DFT results

orthorhombic CaAgO<sub>2</sub> (Pmma)
functional: r2SCAN
interband ε2 (3 eV): 1.7
interband ε2 (5 eV): 2.0

tetragonal SrMg<sub>6</sub>Sn<sub>2</sub> (P4/mmm)
functional: r2SCAN
interband ε2 (3 eV): 10
interband ε2 (5 eV): 2.5

UFe₂Ge₂ (I4/mmm, no. 139)
functional: r2SCAN
interband ε2 (3 eV): 12
interband ε2 (5 eV): 8.9

Y4NiIr2 (R-3m)
functional: r2SCAN
interband ε2 (3 eV): 9.1
interband ε2 (5 eV): 9.0

hexagonal Hf<sub>3</sub>PtAu<sub>2</sub>Zn<sub>3</sub> (P-62m)
functional: r2SCAN
interband ε2 (0.5 eV): 50
interband ε2 (0.75 eV): 42
interband ε2 (1 eV): 24
interband ε2 (1.25 eV): 18
interband ε2 (1.5 eV): 17
interband ε2 (2 eV): 25

orthorhombic Ca<sub>6</sub>In<sub>5</sub>Bi (Cmmm)
functional: r2SCAN
interband ε2 (3 eV): 8.2
interband ε2 (5 eV): 5.3

orthorhombic Ti<sub>3</sub>Ni (Cmcm)
functional: r2SCAN
interband ε2 (0.5 eV): 78
interband ε2 (0.75 eV): 58
interband ε2 (1 eV): 45
interband ε2 (1.25 eV): 41
interband ε2 (1.5 eV): 35
interband ε2 (2 eV): 21

tetragonal La<sub>2</sub>PtCu<sub>3</sub>Ga<sub>4</sub> (P-4m2)
functional: r2SCAN
interband ε2 (0.5 eV): 101
interband ε2 (0.75 eV): 47
interband ε2 (1 eV): 32
interband ε2 (1.25 eV): 23
interband ε2 (1.5 eV): 20
interband ε2 (2 eV): 15

tetragonal LaIrPdGa<sub>2</sub> (P4/nmm)
functional: r2SCAN
interband ε2 (0.5 eV): 67
interband ε2 (0.75 eV): 43
interband ε2 (1 eV): 40
interband ε2 (1.25 eV): 21
interband ε2 (1.5 eV): 20
interband ε2 (2 eV): 14

tetragonal MoGeSi (P4/nmm)
functional: r2SCAN
interband ε2 (0.5 eV): 5.7
interband ε2 (0.75 eV): 6.2
interband ε2 (1 eV): 7.2
interband ε2 (1.25 eV): 9.6
interband ε2 (1.5 eV): 9.0
interband ε2 (2 eV): 11

La2Mg3Al (R-3m)
functional: r2SCAN
interband ε2 (0.5 eV): 58
interband ε2 (0.75 eV): 53
interband ε2 (1 eV): 45
interband ε2 (1.25 eV): 35
interband ε2 (1.5 eV): 31
interband ε2 (2 eV): 20

monoclinic AuAl (P2<sub>1</sub>/m)
functional: r2SCAN
interband ε2 (0.5 eV): 34
interband ε2 (0.75 eV): 17
interband ε2 (1 eV): 16
interband ε2 (1.25 eV): 19
interband ε2 (1.5 eV): 24
interband ε2 (2 eV): 25